First-principles data

a-InGaZnO (In:Ga:Zn = 1:1:2), O atom (neighbours Zn at 1.99 Å (which has 5 O), In at 2.15 Å (6 O), In at 2.16 Å (5 O); 3.19 Å from the defect) at an O vacancy holding one H (charge 0; as H on metal; the missing O was bonded to 1 In, 1 Ga and 2 Zn; nearest metals In at 2.0 Å, In at 2.0 Å, Zn at 2.1 Å, Ga at 2.6 Å and Zn at 3.3 Å); HSE06 on r²SCAN geometries (remark: not checked against measurements; a learned potential made the glass; it may ionize in a larger cell; this form is never the stable one in HSE06); oxygen-17 isotropic hyperfine coupling (HFC) -47.8 MHz; smallest-magnitude principal value of the ¹⁷O hyperfine tensor -40.5 MHz; oxygen-17 principal hyperfine parameter A of intermediate magnitude -40.6 MHz; principal value of A(¹⁷O) with the largest magnitude -62.4 MHz
a-InGaZnO (In:Ga:Zn = 3:1:1), O atom (neighbours Ga at 1.85 Å (which has 3 O), Ga at 1.89 Å (4 O), In at 2.24 Å (4 O); 2.6 Å from the defect) at an O vacancy holding one H (charge 0; as H on metal; the missing O was bonded to 2 In, 1 Ga and 1 Zn; nearest metals In at 2.0 Å, In at 2.1 Å, In at 2.5 Å, Zn at 2.6 Å and Ga at 3.2 Å); LAK on r²SCAN geometries (remark: not checked against measurements; a learned potential made the glass; this form is never the stable one in HSE06); oxygen-17 isotropic hyperfine coupling (HFC) -54.5 MHz; smallest-magnitude principal value of the ¹⁷O hyperfine tensor -45.8 MHz; oxygen-17 principal hyperfine parameter A of intermediate magnitude -46.3 MHz; principal value of A(¹⁷O) with the largest magnitude -71.5 MHz
a-InGaZnO (In:Ga:Zn = 2:1:1), O atom (neighbours Ga at 1.93 Å (which has 4 O), In at 2.16 Å (5 O), In at 2.25 Å (6 O), In at 2.38 Å (4 O); 2.67 Å from the defect) at an O vacancy (charge +1; the missing O was bonded to 3 In and 1 Zn; nearest metals In at 1.4 Å, In at 2.5 Å, In at 2.6 Å, Zn at 2.6 Å and Zn at 3.6 Å); HSE06 on r²SCAN geometries (remark: not checked against measurements; a learned potential made the glass; it may ionize in a larger cell; this form is never the stable one in HSE06); oxygen-17 isotropic hyperfine coupling (HFC) -122 MHz; smallest-magnitude principal value of the ¹⁷O hyperfine tensor -112 MHz; oxygen-17 principal hyperfine parameter A of intermediate magnitude -113 MHz; principal value of A(¹⁷O) with the largest magnitude -140 MHz
a-InGaZnO (In:Ga:Zn = 3:2:1), O atom (neighbours Ga at 1.82 Å (which has 3 O), Ga at 1.89 Å (4 O), In at 2.12 Å (6 O); 3.03 Å from the defect) at an O vacancy (charge +1; the missing O was bonded to 1 In and 2 Ga; nearest metals In at 2.1 Å, Ga at 2.2 Å, Ga at 2.4 Å, Ga at 3.2 Å and In at 3.8 Å); HSE06 on r²SCAN geometries (remark: not checked against measurements; a learned potential made the glass; this form is never the stable one in HSE06); oxygen-17 isotropic hyperfine coupling (HFC) -72.8 MHz; smallest-magnitude principal value of the ¹⁷O hyperfine tensor -62.0 MHz; oxygen-17 principal hyperfine parameter A of intermediate magnitude -62.4 MHz; principal value of A(¹⁷O) with the largest magnitude -93.9 MHz
amorphous phase of InGaZnO₄ (270 K/ps quench), O atom (neighbours Ga at 1.94 Å (which has 4 O), Zn at 2.03 Å (5 O), Ga at 2.04 Å (5 O), Zn at 2.07 Å (4 O); 2.33 Å from the defect) at interstitial H (charge 0; as H on metal; nearest metals Zn at 1.7 Å, In at 2.1 Å, Ga at 2.7 Å, Zn at 2.8 Å and Ga at 3.0 Å); HSE06 on r²SCAN geometries (remark: a learned potential made the glass; the structure isn't a minimum in HSE06; this form is never the stable one in HSE06); oxygen-17 isotropic hyperfine coupling (HFC) -29.0 MHz; smallest-magnitude principal value of the ¹⁷O hyperfine tensor -6.4 MHz; oxygen-17 principal hyperfine parameter A of intermediate magnitude -6.5 MHz; principal value of A(¹⁷O) with the largest magnitude -74.2 MHz
a-InGaZnO (In:Ga:Zn = 2:3:1), O atom (neighbours Ga at 1.86 Å (which has 4 O), Ga at 1.91 Å (3 O), In at 2.13 Å (5 O); 2.87 Å from the defect) at an O vacancy (charge +1; the missing O was bonded to 2 Ga and 1 Zn; nearest metals Ga at 1.8 Å, Zn at 2.0 Å, In at 2.5 Å, Ga at 3.0 Å and Zn at 3.2 Å); HSE06 on r²SCAN geometries (remark: not checked against measurements; a learned potential made the glass; it may ionize in a larger cell; this form is never the stable one in HSE06); oxygen-17 isotropic hyperfine coupling (HFC) -104 MHz; smallest-magnitude principal value of the ¹⁷O hyperfine tensor -95.0 MHz; oxygen-17 principal hyperfine parameter A of intermediate magnitude -96.0 MHz; principal value of A(¹⁷O) with the largest magnitude -121 MHz
amorphous In-Zn oxide (In:Zn = 1:2), O atom (neighbours Zn at 1.95 Å (which has 4 O), Zn at 1.97 Å (4 O), In at 2.19 Å (6 O), In at 2.30 Å (6 O); 2.44 Å from the defect) at interstitial H (charge 0; as H on metal; nearest metals Zn at 1.7 Å, In at 2.4 Å, Zn at 2.8 Å, In at 2.9 Å and Zn at 3.1 Å); r2SCAN meta-GGA (remark: a learned potential made the glass; the structure isn't a minimum in HSE06; this form is never the stable one in HSE06); oxygen-17 isotropic hyperfine coupling (HFC) -35.7 MHz; smallest-magnitude principal value of the ¹⁷O hyperfine tensor -7.3 MHz; oxygen-17 principal hyperfine parameter A of intermediate magnitude -7.7 MHz; principal value of A(¹⁷O) with the largest magnitude -92.0 MHz
a-InGaZnO (In:Ga:Zn = 10:1:1), O atom (neighbours Ga at 1.85 Å (which has 4 O), Zn at 2.17 Å (5 O), In at 2.18 Å (5 O); H at 2.24 Å; 2.24 Å from the defect) at interstitial H (charge 0; as H on metal; nearest metals Zn at 1.8 Å, In at 2.4 Å, Ga at 2.7 Å, In at 3.0 Å and Ga at 3.1 Å); HSE06 on r²SCAN geometries (remark: a learned potential made the glass; this form is never the stable one in HSE06); oxygen-17 isotropic hyperfine coupling (HFC) -45.0 MHz; smallest-magnitude principal value of the ¹⁷O hyperfine tensor -15.0 MHz; oxygen-17 principal hyperfine parameter A of intermediate magnitude -15.0 MHz; principal value of A(¹⁷O) with the largest magnitude -105 MHz
amorphous oxide of Ga and Zn in the atomic ratio 1:2, O atom (neighbours Ga at 1.84 Å (which has 4 O), Zn at 1.93 Å (3 O), Zn at 2.14 Å (4 O); 2.18 Å from the defect) at an O vacancy holding one H (charge 0; as H on metal; the missing O was bonded to 1 Ga and 2 Zn; nearest metals Ga at 1.8 Å, Zn at 1.9 Å, Zn at 2.1 Å, Zn at 3.0 Å and Ga at 3.4 Å); LAK on r²SCAN geometries (remark: not checked against measurements; a learned potential made the glass; this form is never the stable one in HSE06); oxygen-17 isotropic hyperfine coupling (HFC) -36.4 MHz; smallest-magnitude principal value of the ¹⁷O hyperfine tensor -26.4 MHz; oxygen-17 principal hyperfine parameter A of intermediate magnitude -26.7 MHz; principal value of A(¹⁷O) with the largest magnitude -56.2 MHz
amorphous Ga₂O₃, O atom (neighbours Ga at 1.86 Å (which has 4 O), Ga at 1.93 Å (3 O), Ga at 1.96 Å (6 O); 3.17 Å from the defect) at interstitial H (charge 0; as a hydroxyl; nearest metals Ga at 2.4 Å, Ga at 2.6 Å, Ga at 2.6 Å, Ga at 3.2 Å and Ga at 3.2 Å); LAK on r²SCAN geometries (remark: not checked against measurements; a learned potential made the glass; this form is never the stable one in HSE06); oxygen-17 isotropic hyperfine coupling (HFC) -124 MHz; smallest-magnitude principal value of the ¹⁷O hyperfine tensor -113 MHz; oxygen-17 principal hyperfine parameter A of intermediate magnitude -113 MHz; principal value of A(¹⁷O) with the largest magnitude -145 MHz
amorphous oxide of In and Ga in the atomic ratio 2:1, O atom (neighbours Ga at 2.01 Å (which has 4 O), In at 2.08 Å (5 O), In at 2.22 Å (6 O), In at 2.31 Å (6 O); 3.12 Å from the defect) at an O vacancy (charge +1; the missing O was bonded to 2 In and 1 Ga; nearest metals Ga at 1.9 Å, In at 2.0 Å, In at 2.7 Å, In at 3.3 Å and In at 3.5 Å); LAK on r²SCAN geometries (remark: not checked against measurements; a learned potential made the glass; it may ionize in a larger cell; this form is never the stable one in HSE06); oxygen-17 isotropic hyperfine coupling (HFC) -45.0 MHz; smallest-magnitude principal value of the ¹⁷O hyperfine tensor -35.9 MHz; oxygen-17 principal hyperfine parameter A of intermediate magnitude -36.2 MHz; principal value of A(¹⁷O) with the largest magnitude -63.0 MHz
amorphous oxide of In and Zn in the atomic ratio 1:3, O atom (neighbours Zn at 1.94 Å (which has 3 O), Zn at 1.94 Å (4 O), Zn at 2.01 Å (5 O), Zn at 2.18 Å (5 O); 2.71 Å from the defect) at an O vacancy holding two H (charge +1; as two H on metals; the missing O was bonded to 1 In and 3 Zn; nearest metals Zn at 1.9 Å, Zn at 2.1 Å, Zn at 2.2 Å, In at 2.4 Å and Zn at 3.0 Å); HSE06 on r²SCAN geometries (remark: a learned potential made the glass; the structure isn't a minimum in HSE06; this form is never the stable one in HSE06); oxygen-17 isotropic hyperfine coupling (HFC) -5.4 MHz; smallest-magnitude principal value of the ¹⁷O hyperfine tensor 9.0 MHz; oxygen-17 principal hyperfine parameter A of intermediate magnitude 9.2 MHz; principal value of A(¹⁷O) with the largest magnitude -34.4 MHz